Simulation summary

According to r²SCAN-L, Pt6S7O [R32] (remark: doubtful: it includes the strain energy of another functional's geometry) has a Pt3O4–Pt3S4 mixing energy (Pm-3n endmembers as reference) of 36.99 meV per atom.

According to LAK, Pt3S2O2 [P4232] (remark: doubtful: it includes the strain energy of another functional's geometry) has a Pt3O4–Pt3S4 mixing energy (Pm-3n endmembers as reference) of 209.5 meV per atom.